DFT results

MACE-MPA-0 (machine-learned potential) predicts that Au2HgO4 (I41/a) has an arithmetic mean of the Voigt and Reuss shear moduli of 30.51 GPa, a Young's modulus (Voigt–Reuss–Hill average) of 81.80 GPa, an elastic constant C11 of 137.0 GPa, an elastic constant C12 of 66.15 GPa, an elastic constant C13 of 56.92 GPa and an elastic constant C33 of 136.8 GPa.
PET-MAD-S 1.6 (machine-learned potential) gives alpha-Mg2C3 an arithmetic mean of the Voigt and Reuss shear moduli of 49.46 GPa, a Young's modulus (Voigt–Reuss–Hill average) of 126.4 GPa, a VRH Poisson's ratio of 0.278, a longitudinal sound velocity v_l (polycrystalline) of 8.491 km s⁻¹, a transverse acoustic velocity v_T in polycrystalline form of 4.712 km s⁻¹ and an elastic Debye temperature θ_D of 671.2 K.
AM05 gives Ag3AuSn4Sb4 (P-43m) an arithmetic mean of the Voigt and Reuss shear moduli of 4.20 GPa, a Young's modulus (Voigt–Reuss–Hill average) of 12.35 GPa, a maximum phonon frequency at Γ (simulation cell) of 124.4 1/cm, a ΔH_mix relative to AgSnSb (F-43m) and AuSnSb (F-43m) of 1.347 meV per atom, a VRH Poisson's ratio of 0.469 and a longitudinal sound velocity v_l (polycrystalline) of 2.991 km s⁻¹.
PBEsol predicts that the cadmium zinc oxide CdZn3O4 (I-42m) has an arithmetic mean of the Voigt and Reuss shear moduli of 31.87 GPa, a Young's modulus (Voigt–Reuss–Hill average) of 88.58 GPa, an elastic constant C11 of 157.5 GPa, an elastic constant C12 of 124.1 GPa and an elastic constant C13 of 123.2 GPa.
MACE-MPA-0 (machine-learned potential) predicts that HfSc5Ru4Ni2 intermetallic (I4/mmm) has an arithmetic mean of the Voigt and Reuss shear moduli of 66.02 GPa, a Young's modulus (Voigt–Reuss–Hill average) of 171.1 GPa, a maximum phonon frequency at Γ (simulation cell) of 258.7 1/cm, a ΔH_mix relative to Sc3Ru2Ni (P4/mmm) and Hf3Ru2Ni (P4/mmm) of -35.49 meV per atom, a VRH Poisson's ratio of 0.296 and a longitudinal sound velocity v_l (polycrystalline) of 5.413 km s⁻¹.
PET-OMAD-S (machine-learned potential) gives IrIn3 intermetallic (Cmcm) an arithmetic mean of the Voigt and Reuss shear moduli of 36.94 GPa, a Young's modulus (Voigt–Reuss–Hill average) of 98.36 GPa, a VRH Poisson's ratio of 0.331, a longitudinal sound velocity v_l (polycrystalline) of 3.668 km s⁻¹, a transverse acoustic velocity v_T in polycrystalline form of 1.842 km s⁻¹ and an elastic Debye temperature θ_D of 224.9 K.
MACE-MPA-0 (machine-learned potential) gives SrMg6AlIn intermetallic (P4mm) an arithmetic mean of the Voigt and Reuss shear moduli of 16.25 GPa, a Young's modulus (Voigt–Reuss–Hill average) of 42.35 GPa, a maximum phonon frequency at Γ (simulation cell) of 243.3 1/cm, a ΔH_mix relative to SrMg6Al2 (P4/mmm) and SrMg6In2 (P4/mmm) of 1.217 meV per atom, a VRH Poisson's ratio of 0.303 and a longitudinal sound velocity v_l (polycrystalline) of 4.566 km s⁻¹.
MACE-MPA-0+D3(BJ) (machine-learned potential) gives Hg2Zn6S6TeSe (Pm) an arithmetic mean of the Voigt and Reuss shear moduli of 18.34 GPa, a Young's modulus (Voigt–Reuss–Hill average) of 50.36 GPa, a maximum phonon frequency at Γ (simulation cell) of 328.3 1/cm, a ΔH_mix relative to HgZn3S3Te (R3m) and HgZn3S3Se (R3m) of 2.351 meV per atom, a VRH Poisson's ratio of 0.373 and a longitudinal sound velocity v_l (polycrystalline) of 4.008 km s⁻¹.